Formula	System	Method	Remark	Ga 2p ΔBE spread (1σ over the 12 selected sites that are Ga) [eV]	In 3d ΔBE spread (1σ over the 7 selected sites that are In) [eV]
amorphous InGaZnO4 with a low mass density of 4.75 g cm⁻³	nearest metal to an H on metal at an O vacancy holding one H (charge +1)	r2SCAN ΔSCF	not checked against measurements; a learned potential made the glass; some sites include a lasting rearrangement of the glass	0.29	0.20